AlB2-type scandium diboride, strontium at the scandium position (Sr_Sc), 1/8 substitution / DFT-LDA / density of states N(E) averaged over approximately E_F ± 0.4 eV 0.324 states/eV per atom
Ti2Al3 (I4/mmm) / DFT (PBEsol) / density of states N(E) averaged over approximately E_F ± 0.2 eV 0.839 states/eV per atom / isotropic shear modulus μ (Hill approximation) 25.62 GPa / Hill-averaged Young's modulus 70.79 GPa / stiffness matrix element C11 183.0 GPa / stiffness matrix element C12 57.64 GPa / stiffness matrix element C13 57.41 GPa
BaTa3NbO6 (Pmmm) / DFT (PBEsol) / density of states N(E) averaged over approximately E_F ± 0.4 eV 0.223 states/eV per atom / enthalpy of mixing ΔH_mix from the P4/mmm end members BaNb4O6 and BaTa4O6 -4.226 meV/atom
MnFePt2Ni4 (Pmm2), lead at the platinum position (Pb_Pt) (next to 4 Mn, 6 Ni and 2 Pt), 1/8 substitution / r2SCAN+rVV10 (remark: doubtful) / total spin magnetic moment of the cell 42.31 μB
Rh2In9 (P21/c) / HISS / density of states N(E) averaged over approximately E_F ± 0.4 eV 0.248 states/eV per atom
Ru5CoAl6 (P4/mmm), neutral Ru vacancy (site 3 of 3), 24-atom cell, from the pure elements / DFT-LDA (remark: doubtful: it includes the strain energy of another functional's geometry) / defect formation enthalpy ΔH_f 1.5 eV
KNa2VSe4, slab cut parallel to the (100) plane, ≈11-Å-thick layer with the outermost Se substituted by S, indices in the ordered crystal's lattice basis / DFT-LDA / E_vac − E_VBM 5.5 eV
Ge2BiSbTe6 (Cm) / DFT-LDA (remark: doubtful: it includes the strain energy of another functional's geometry) / enthalpy of mixing ΔH_mix from the C2/m end members GeBiTe3 and GeSbTe3 0.953 meV/atom
Au5Ag2Cu (I4/mmm) / EAM (force field) / lowest q = 0 optical phonon frequency ν_opt (minus sign if imaginary) 59.30 cm^-1
Sr2Mn3As2O2(100) surface (I4/mmm), 3.9 Å thick film / PBEsol+DMFT / maximum long-time d-shell magnetic moment in the paramagnetic phase 4.526 μB / largest unscreened (instantaneous) d-shell local moment 4.574 μB
CdZn3STe3 (Pm), neutral tellurium vacancy defect (v_Te) (site 2 of 3), periodic cell with 32 atoms / r2SCAN meta-GGA / mean radial shift ⟨Δr⟩ of the defect's first neighbours (negative if inward) -0.292 Å / max. displacement of host atoms 0.993 Å
Ba2Zn(110) surface (I4/mmm), 5.7 Å thick film / HSE06 hybrid DFT / calculated E_g 0.0 eV